First-principles data

Fe₃Al (#139), biaxially strained by -2% in the (001) plane; PBEsol+DMFT; computed energy gap: 0.0 eV; vs lab value: unstrained Fe3Al (Fm-3m): band gap 0 eV (metallic, no gap)
brannerite-type ZnV2O6 (C2/m), +3% biaxial strain in the (010) plane, other dimensions held; DFT-PBEsol; harmonic mean of the directional hole effective masses: 1.482 m_0; energy difference ΔE with respect to the unstrained lattice: 7.681 meV/atom; mean biaxial stress (tension positive): 3.627 GPa
K₂MnS₂ (#72); DFT-r2SCAN; total magnetic moment per atom: 1.0 μ_B/atom
Y4SiSe3 (I4/mmm); PET-OMat-S (machine-learned potential); lowest zone-centre optic mode frequency (negative when imaginary): 78.59 1/cm
BaCa2Sn (Cmcm), -0.8% biaxial strain in the (001) plane; DFT-r2SCAN; computed energy gap: 0.0 eV
Ge₂S₃ (#62); r²SCAN+rVV10; average volume per atom: 21 Å3/atom
LaPtAuGa₂ (#129); DFT-HSE06 (remark: doubtful: it includes the strain energy of another functional's geometry); formation enthalpy: -1.0 eV per atom
MgHf2Ni9 (P4/mmm); PET-OMat-S (machine-learned potential); formation enthalpy: -0.4 eV per atom
TaRhCo4 (F-43m); DFT-HSE06 (remark: doubtful); lowest zone-centre optic mode frequency (negative when imaginary): -276.3 1/cm
UReB₃ (#194), +0.8% axial strain in the [112̄0] direction; r²SCAN+SOC; density of electronic states g(E) within roughly 0.2 eV on either side of the Fermi level: 0.819 states/eV per atom; energy difference ΔE with respect to the unstrained lattice: 1.243 meV/atom; uniaxial stress (tension positive): 4.099 GPa
tetragonal SrSnO3 (I4/mcm); N12; electron band mass: 0.31 m_0
C₃₂H₂₆P₂O₄ (#2); vdW-DF3-opt2; computed minimum vertical band gap: 1.159 eV